Hf3ZrO8 [P-4m2], neutral Zr vacancy, 48-atom cell, from the pure elements by DFT (PBEsol) -> formation energy 16.56 eV
WMoCuAl5 intermetallic [#123], neutral copper vacancy (V_Cu), 32-atom host supercell, chemical potentials taken from the elemental phases by PET-OMAD-S (machine-learned potential) -> formation energy 1.50 eV
mercury indium telluride (Hg5In2Te8) [#119], neutral mercury vacancy (V_Hg) (site 2 of 2), 30-atom host supercell, chemical potentials taken from the elemental phases by PET-OMat-S (machine-learned potential) -> formation energy 0.86 eV
strontium titanium tin oxide (Sr2TiSnO6) [#87], neutral strontium vacancy (V_Sr), 30-atom host supercell, chemical potentials taken from the elemental phases by DFT (PBE) (remark: doubtful: it includes the strain energy of another functional's geometry) -> formation energy 9.05 eV
W2Mo2SSe7 [P3m1], neutral S-on-W antisite (site 2 of 2), 36-atom cell, from the pure elements by SevenNet-l3i5+D3(BJ) (machine-learned potential) -> formation energy 3.43 eV
niobium tungsten molybdenum sulfide (NbWMo2S8) [#25], neutral molybdenum vacancy (V_Mo) (site 1 of 2), 24-atom host supercell, chemical potentials taken from the elemental phases by rev-vdW-DF2 (remark: doubtful: the cell, or its vacuum, may be too small for this result) -> formation energy 5.13 eV
LaY3N4 [Cmmm], neutral La vacancy, 32-atom cell, from the pure elements by DFT (PBEsol) -> formation energy 7.47 eV
magnesium zinc oxide (MgZn2O3) [#156], neutral oxygen vacancy (V_O) (site 5 of 6), 36-atom host supercell, chemical potentials taken from the elemental phases by SevenNet-0 (machine-learned potential) -> formation energy 4.97 eV
In3Ga5Sb8 [Pm], neutral Sb vacancy (site 6 of 8), 32-atom cell, from the pure elements by DFT (PBE) -> formation energy 2.11 eV
niobium vanadium oxide (NbV3O8) [#65], neutral oxygen vacancy (Vac_O) (site 2 of 3), 24-atom host supercell, chemical potentials taken from the elemental phases by r²SCAN+rVV10 (remark: doubtful: it includes the strain energy of another functional's geometry) -> formation energy 4.56 eV
ordered ZnS0.5Se0.5 [#160], neutral zinc vacancy (V_Zn) (next to 3 S and 1 Se), 28-atom host supercell, chemical potentials taken from the elemental phases by LAK (remark: doubtful: it includes the strain energy of another functional's geometry) -> formation energy 4.28 eV
Si3GeO8 [Cmmm], neutral Si vacancy (site 1 of 2), 24-atom cell, from the pure elements by revPBE (remark: doubtful: it includes the strain energy of another functional's geometry) -> formation energy 13.22 eV